When the Al–F complex (Al<sub>Ga</sub>–F<sub>i</sub>) in wurtzite gallium mononitride (charge 0, spin 1/2, about Cs symmetry, nucleus: Ga with 4 N at 1.88 to 1.95 Å, 1.88 Å from the atom with the most spin) is calculated with DD-PBE0 on HSE06 geometries (remark: this charge is never the stable one; the isotropic part lacks core polarization), the isotropic hyperfine parameter a(⁶⁹Ga) is -101 MHz and the Ga-69 dipolar hyperfine constant A<sub>dip</sub> (A∥ = A<sub>iso</sub> + 2A_dip) is 1.52 MHz.
We ran r2SCAN on HSE06 geometries on the Li–Zr complex (Li<sub>Ga</sub>–Zr<sub>Ga</sub>) in beta-gallia in C2/m (charge +1, spin 1, on the Ga site with 4 O at a mean 1.84 Å and the Ga site with 6 O at a mean 2.00 Å, about C1 symmetry, nucleus: Ga with 6 O at 1.93 to 2.06 Å, 2.01 Å from the atom with the most spin) (remark: the isotropic part lacks core polarization; in a test radical the isotropic part was over 25% off the all-electron value) and found that its isotropic hyperfine parameter a(⁶⁹Ga) is -34.9 MHz and its Ga-69 dipolar hyperfine constant A<sub>dip</sub> (A∥ = A<sub>iso</sub> + 2A_dip) is -0.58 MHz.
We ran DD-PBE0 on HSE06 geometries on a Pt substitutional on Ga (Pt<sub>Ga</sub>) in cubic gallium monoarsenide (charge -2, spin 1/2, about Cs symmetry, nucleus: Ga with 4 As at 2.44 to 2.48 Å, 4.02 Å from the atom with the most spin, mean of 2 alike) (remark: the isotropic part lacks core polarization) and found that its isotropic hyperfine parameter a(⁶⁹Ga) is 45.7 MHz and its Ga-69 dipolar hyperfine constant A<sub>dip</sub> (A∥ = A<sub>iso</sub> + 2A_dip) is 3.34 MHz.
When the N–S complex (N<sub>P</sub>–S<sub>P</sub>) in 3C-gallium monophosphide (charge 0, spin 1/2, about Cs symmetry, nucleus: Ga with 4 P at 2.36 to 2.37 Å, 7.33 Å from the atom with the most spin) is calculated with r2SCAN on HSE06 geometries (remark: this charge is never the stable one; rough, as it's sensitive to the k-mesh; the isotropic part lacks core polarization; in a test radical the isotropic part was over 25% off the all-electron value), the isotropic hyperfine parameter a(⁶⁹Ga) is 95.2 MHz and the Ga-69 dipolar hyperfine constant A<sub>dip</sub> (A∥ = A<sub>iso</sub> + 2A_dip) is 2.42 MHz.